* MnGeTe2 in Pmmm: rSCAN (remark: doubtful: it includes the strain energy of another functional's geometry) formation energy -0.2 eV/atom
* AuSn8Sb in C222: SevenNet-l3i5 (machine-learned potential) formation energy 0.0 eV/atom
* Sn2Se3S in R-3m: DFT (LDA) formation energy -0.4 eV/atom
* MgGa2P2 in R-3m: WC formation energy -0.4 eV/atom
* PdNiSi4 in R-3m: PET-OMat-S (machine-learned potential) (remark: doubtful: it relaxed to a cell whose proportions differ from the given one's by over 8%) formation energy -0.3 eV/atom
* TaNbN2 in P3m1: DFT-PBE formation energy -0.8 eV/atom
* TiSiC2 in P3m1: PET-OMAD-S (machine-learned potential) formation energy -0.1 eV/atom
* TlAl2CP in P4mm: DFT-PBE (remark: doubtful: it includes the strain energy of another functional's geometry) formation energy 0.0 eV/atom
* Na2TaNbO6 in Amm2: revPBE formation energy -2.4 eV/atom
* Pt2Sn3 in P63/mmc: PET-OMat-S (machine-learned potential) formation energy -0.5 eV/atom
* ZnSnS2 in Pm: MACE-MPA-0 (machine-learned potential) formation energy -0.5 eV/atom
* InGa5AsSb5 in Cm: PET-OMAD-S (machine-learned potential) formation energy -0.1 eV/atom